* YRhO3 (space group Pnma): DFT-PBEsol total magnetic moment per atom 0.00 μ_B/atom
* O7 U2 Y1 (space group I4): DFT-r2SCAN (remark: the magnetic order is undecided) total magnetic moment per atom 0.10 μ_B/atom